Calculations on Ca3MgTiN4 (space group P-1) with r²SCAN with independent particles and HSE06's gap, where absorption reaches 1 per μm (remark: by direct transitions alone, 0.31 eV above the indirect gap) yield a threshold energy hν for an absorption coefficient of 1 per micron of 3.18 eV. Calculations on K6SrO4 (space group P-43m) with r²SCAN with independent particles and HSE06's gap, where absorption reaches 1 per μm (remark: 0.67 eV above the gap) yield a threshold energy hν for an absorption coefficient of 1 per micron of 3.73 eV. Calculations on NaCuTiS3 (space group Pnma) with an independent-particle absorption spectrum (r²SCAN, shifted to HSE06's gap) yield a threshold energy hν for an absorption coefficient of 1 per micron of 1.11 eV, a high-frequency dielectric constant ε∞ in the independent-particle approximation of 8.82, a long-wavelength birefringence in the independent-particle approximation of 0.602, a long-wavelength refractive index (IPA) of 2.97, a spread in the absorption edge across light polarizations of 0.58 eV and a calculated absorption onset offset E_onset − Eg of 0.16 eV. With r²SCAN with independent particles and HSE06's gap, where absorption reaches 1 per μm, we obtain for KAgO2 (space group Cmcm) (remark: by direct transitions alone, 0.62 eV above the indirect gap) a threshold energy hν for an absorption coefficient of 1 per micron of 3.28 eV.